Compound & Symmetry & System & Functional & Theoretical lowest direct bandgap [eV] & measured \\
\hline
ordered GaP$_{0.5}$As$_{0.5}$ & Cm & +1.6% axial strain in the [001] direction & GLLB-SC & 1.611 & GaP0.5As0.5 (alloy, F-43m): smallest direct gap 2.04 eV (polycrystal, 1e+17 carriers per cm³, 300 K, electroreflectance) \\